Computed values

- tetragonal Al₃Ru₂ (No. 139), Os₂Al₃-type, (010)[100] shear, other stress components relaxed: DFT (r2SCAN) separation of the ruthenium–aluminum neighbours most extended by the load when sheared to 0% strain 2.512 Å, separation of the ruthenium–aluminum neighbours most extended by the load when sheared to 1.4% strain 2.525 Å, separation of the ruthenium–aluminum neighbours most extended by the load when sheared to 3.5% strain 2.546 Å, separation of the ruthenium–aluminum neighbours most extended by the load when sheared to 7% strain 2.584 Å, separation of the ruthenium–aluminum neighbours most extended by the load when sheared to 10.5% strain 2.624 Å, separation of the ruthenium–aluminum neighbours most extended by the load when sheared to 14% strain 2.668 Å